* cubic FeGeRuTi (F-43m): r²SCAN reciprocal of the direction-averaged inverse hole effective mass 0.256 m_0